DFT results

Q: What does DFT-PBE give for Sn_Nb in cubic NbK2SbO6 [Fm-3m, no. 225] (1 in 4)?
A: The a-axis lattice constant is 8.071 angstrom, the avg. dopant–NN distance (6 neighbors) is 2.069 angstrom and the atomic volume change ΔΩ/Ω0 is 1.191 %.